DFT results

formula, symmetry, system, method, remark, substitutional energy [eV]
beta-Al2TiO5, Cmcm, "As substituting for Al, 1 in 12", DFT (r2SCAN), -, 7.05
Hf2InN, No. 194, "Hf-site Nb, substituted fraction x = 1/16", vdW-DF2, doubtful: it includes the strain energy of another functional's geometry, 0.82
Ca5As3, P63/mcm, "Na substituting for Ca (14-fold site), 1 in 20", DFT (r2SCAN), -, 0.66
tantalum disulphide, No. 166, "Ta-site Mg, substituted fraction x = 1/8", DFT-PBEsol, doubtful: it includes the strain energy of another functional's geometry, 1.24
ramsdellite TiO2, Pnma, "H substituting for O (site 2 of 2), 1 in 16", hybrid DFT (HSE06), doubtful: it includes the strain energy of another functional's geometry, 4.13
In6Se5S, No. 156, "S-site P, substituted fraction x = 1/4", MS1, doubtful: it includes the strain energy of another functional's geometry, 1.78
CaPd2Sb, No. 62, "Ca-site Sr, substituted fraction x = 1/8", r²SCAN+SOC, doubtful: it includes the strain energy of another functional's geometry, 0.00
PtS, P42/m, "Mo substituting for Pt (site 3 of 3), 1 in 16", MACE-MPA-0 (machine-learned potential), -, 1.07
sodium yttrium diphosphate, No. 4, "Na-site Li, substituted fraction x = 1/4", DFT-PBEsol, -, 0.02
γ′-TaCo3, -, "Ta-site Ru, substituted fraction x = 1/8", DFT-PBEsol, -, 1.95
ordered Ga0.5Al0.5As0.25Sb0.75, No. 6, "Ga-site Pb (site 4 of 4), substituted fraction x = 1/8", MACE-MPA-0+D3(BJ) (machine-learned potential), -, 1.07
PdPtGe, P31m, "Al substituting for Ge (next to 6 Pd and 3 Pt), 1 in 9", rMS-RPBEl, doubtful: it includes the strain energy of another functional's geometry, -0.79
CdAl4Sb4S, Cm, "P substituting for Sb (site 2 of 4), 1 in 12", DFT (r2SCAN), -, -0.65
Ca2MgS3, P-3m1, "Li substituting for Mg, 1 in 4", hybrid DFT (HSE06), doubtful: it includes the strain energy of another functional's geometry, 2.63
A15 Nb3Si, Pm-3n, "Re substituting for Nb, 1 in 24", DFT (r2SCAN), -, -0.31
Co5Ni2Ge4, No. 156, "Co-site Ga (next to 7 Co, 6 Ge and 1 Ni), substituted fraction x = 1/15", MACE-MPA-0 (machine-learned potential), -, 0.08
AgAl, No. 166, "Al-site Sn (next to 3 Ag and 9 Al), substituted fraction x = 1/16", DFT-PBEsol, -, 0.65
ordered ZnSn0.5Si0.5N2, No. 82, "Sn-site Bi, substituted fraction x = 1/5", BLYP, doubtful: it includes the strain energy of another functional's geometry, 2.40
ZrNi2Si2, No. 139, "Ni-site Al, substituted fraction x = 1/10", hybrid DFT (HSE06), doubtful: it includes the strain energy of another functional's geometry, 0.69
SrAuAs, No. 187, "Au-site Hg (site 2 of 2), substituted fraction x = 1/12", DFT (r2SCAN), -, 1.08
CaAu2Zn2Ga2, No. 166, "Zn-site Ag, substituted fraction x = 1/8", DFT (LDA), doubtful: it includes the strain energy of another functional's geometry, -0.05
YCuOSe, P4/nmm, "Zn substituting for Cu, 1 in 8", hybrid DFT (HSE06), doubtful: it includes the strain energy of another functional's geometry, 1.62
Ru3Pt4NiAl4, No. 8, "Pt-site Cu (next to 3 Al and 5 Ru), substituted fraction x = 1/12", PET-OMAD-S (machine-learned potential), -, 1.09
Sr2TiTaO6, No. 225, "Sr-site Sc, substituted fraction x = 1/8", r²SCAN+SOC, doubtful: the cell's symmetry or starting geometry may have kept it from a lower structure, 3.24